Calculated properties

We ran HSE06 on r2SCAN geometries on an H atom (neighbours Ga at 1.62 Å (which has 3 O), In at 2.17 Å (5 O); nearest O at 2.66 and 2.78 Å) at an O vacancy holding one H (charge 0; as H on metal; the missing O was bonded to 1 In, 2 Ga and 1 Zn; nearest metals Ga at 1.8 Å, Ga at 2.2 Å, In at 2.4 Å, Zn at 2.9 Å and Ga at 3.6 Å) in amorphous oxide with a metal composition of In:Ga:Zn = 2:3:1 (remark: not checked against measurements; a learned potential made the glass; it may ionize in a larger cell; this form is never the stable one in HSE06) and found that its Fermi contact term of the ¹H hyperfine interaction is 4.5 MHz, its ¹H HFCC (smallest-magnitude principal component) is 3.1 MHz, its middle eigenvalue of the ¹H hyperfine matrix (ordered by magnitude) is 3.2 MHz and its principal value of A(¹H) with the largest magnitude is 7.1 MHz.
When an H atom (neighbours Zn at 1.64 Å (which has 3 O), Zn at 1.73 Å (4 O); nearest O at 2.68 and 2.73 Å) at an O vacancy with one H 2.2 Å away (charge 0; as H on metal; the missing O was bonded to 4 Zn; the metals nearest to the vacant site are Zn at 1.5 Å, Zn at 2.3 Å, Zn at 2.9 Å, Zn at 3.1 Å and Zn at 3.2 Å) in amorphous oxide with a metal composition of In:Ga:Zn = 1:1:4 is calculated with LAK on r2SCAN geometries (remark: not checked against measurements; a learned potential made the glass; it may ionize in a larger cell; this form is never the stable one in HSE06), the Fermi contact term of the ¹H hyperfine interaction is 22.4 MHz, the ¹H HFCC (smallest-magnitude principal component) is 20.8 MHz, the middle eigenvalue of the ¹H hyperfine matrix (ordered by magnitude) is 21.2 MHz and the principal value of A(¹H) with the largest magnitude is 25.3 MHz.
We ran LAK on r2SCAN geometries on an H atom (neighbours Ga at 1.66 Å (which has 3 O), Ga at 1.84 Å (4 O); nearest O at 2.69 and 2.72 Å) at an O vacancy holding one H (charge 0; as H on metal; the missing O was bonded to 1 In and 2 Ga; nearest metals Ga at 1.7 Å, Ga at 2.1 Å, In at 3.0 Å, Ga at 3.2 Å and Ga at 3.3 Å) in amorphous oxide with a metal composition of In:Ga:Zn = 1:4:1 (remark: not checked against measurements; a learned potential made the glass; it may ionize in a larger cell; this form is never the stable one in HSE06) and found that its Fermi contact term of the ¹H hyperfine interaction is 9.8 MHz, its ¹H HFCC (smallest-magnitude principal component) is 7.8 MHz, its middle eigenvalue of the ¹H hyperfine matrix (ordered by magnitude) is 8.3 MHz and its principal value of A(¹H) with the largest magnitude is 13.2 MHz.
When an H atom (neighbours Zn at 1.59 Å (which has 3 O), Zn at 1.73 Å (4 O), Ga at 2.13 Å (3 O); nearest O at 2.43 and 2.59 Å) at an O vacancy with one H 2.3 Å away (charge 0; as H on metal; the missing O was bonded to 1 Ga and 2 Zn; the metals nearest to the vacant site are Ga at 1.7 Å, Zn at 1.8 Å, Zn at 2.2 Å, Zn at 2.6 Å and Ga at 3.2 Å) in amorphous oxide with a metal composition of In:Ga:Zn = 1:3:6 is calculated with LAK on r2SCAN geometries (remark: not checked against measurements; a learned potential made the glass; this form is never the stable one in HSE06), the Fermi contact term of the ¹H hyperfine interaction is 203 MHz, the ¹H HFCC (smallest-magnitude principal component) is 199 MHz, the middle eigenvalue of the ¹H hyperfine matrix (ordered by magnitude) is 201 MHz and the principal value of A(¹H) with the largest magnitude is 210 MHz.
We ran LAK on r2SCAN geometries on an H atom (neighbours Ga at 1.55 Å (which has 3 O), Zn at 2.01 Å (4 O); nearest O at 2.41 and 2.74 Å) at an O vacancy holding one H (charge 0; as H on metal; the missing O was bonded to 2 Ga and 1 Zn; nearest metals Ga at 1.5 Å, Zn at 2.0 Å, In at 3.0 Å, Zn at 3.2 Å and Zn at 3.3 Å) in amorphous In-Ga-Zn oxide (In:Ga:Zn = 1:1:2) (remark: not checked against measurements; a learned potential made the glass; this form is never the stable one in HSE06) and found that its Fermi contact term of the ¹H hyperfine interaction is 14.6 MHz, its ¹H HFCC (smallest-magnitude principal component) is 13.1 MHz, its middle eigenvalue of the ¹H hyperfine matrix (ordered by magnitude) is 13.4 MHz and its principal value of A(¹H) with the largest magnitude is 17.4 MHz.
We ran LAK on r2SCAN geometries on an H atom (neighbours Zn at 1.58 Å (which has 2 O), Zn at 1.88 Å (4 O); nearest O at 2.47 and 2.62 Å) at an O vacancy with one H 2.3 Å away (charge 0; as H on metal; the missing O was bonded to 1 Ga and 2 Zn; the metals nearest to the vacant site are Ga at 1.6 Å, Zn at 2.0 Å, Zn at 2.7 Å, Ga at 3.0 Å and Ga at 3.7 Å) in amorphous InGaZnO4 of low density (5.53 g/cm³) (remark: not checked against measurements; a learned potential made the glass; the structure isn't a minimum in HSE06; it may ionize in a larger cell; this form is never the stable one in HSE06) and found that its Fermi contact term of the ¹H hyperfine interaction is 210 MHz, its ¹H HFCC (smallest-magnitude principal component) is 206 MHz, its middle eigenvalue of the ¹H hyperfine matrix (ordered by magnitude) is 209 MHz and its principal value of A(¹H) with the largest magnitude is 216 MHz.